DFT results

Compound, Case, Theory, Remark, Indium 3d5/2 ionisation energy referred to the adsorbate-free surface's vacuum level after calibration against a single measured line [eV]
amorphous InGaZnO4 with 6.9 OH per nm², "In atom (in C5H8InO3; bonded to 3 O, and to 2 O of the surface) of the adsorbed product of the step O-In(acac)2* + H2O → O-In(OH)(acac)* + Hacac (earlier: In(acac)3 binds at O-H and loses acac as Hacac), coverage 0.86 per nm²", HSE06 ΔSCF on r²SCAN+rVV10 geometries, "its lab check passed, but had no case like this; one small patch, and a learned potential made the glass; the surface is metastable, as it has a lower form; its calibration, in a metal, may not carry over; the product may have lower forms", 449.75